DFT results

Task: estimate the r²SCAN+rVV10 result for C5H4AgN2O6Re [P2_1/c].
Answer: field gradient Vzz (Ag) -16.3 ×10²¹ V/m², field gradient's asymmetry (Ag) 0.34, field gradient Vzz (Re) 5.99 ×10²¹ V/m², field gradient's asymmetry (Re) 0.29, quadrupole coupling size (Re) 281 MHz and highest NQR line (Re) 82.9 MHz